Formula & Space group & System & Functional & Remark & Result \\
\hline
amorphous Al2O3 with 7.2 F per nm² & - & reaction Al(Me2amd)* + 2 F* → Al vacancy + AlF2(Me2amd)(g) (Me2amd = N,N'-dimethylacetamidinate) at a top Al atom (originally bonded to 2 O and 2 F), 1.11 nm² cell & RPBE//r2SCAN+rVV10 & not checked against measurements; one patch of a glass that a learned potential made; the surface is metastable, as it has a lower form & E$_{des}$ of the etch product 1.04 eV \\
CHCHCH adsorbed on Ni/Si-terminated NiSi(111) & - & - & optB88-vdW//rev-vdW-DF2 & the same calculation in rev-vdW-DF2 missed its lab check & formation energy referenced to gas-phase CH$_{4}$ and H$_{2}$ 2.39 eV \\
XeF$_{2}$ adsorbed on the clean, buckled-dimer Si(100)-p(2×2) surface & - & coverage 0.85 per nm², reacted: split into Xe (unbound) and 2 × F (on Si), 2 Xe-F bonds opened & RPBE-D3//r2SCAN+rVV10 & the same calculation in r2SCAN+rVV10 missed its lab check & reactive chemisorption energy, gas-phase reference (negative = exothermic) -7.66 eV \\
ZnInGaO$_{4}$ & #160 & Sb$_\text{Ga}$, ordered model, neutral & r2SCAN + T-matrix & not checked against measurements; the real, disordered material conducts heat much less well; rough, as an atom is too loosely held to be harmonic & resonance frequency for phonon scattering 0.94 THz \\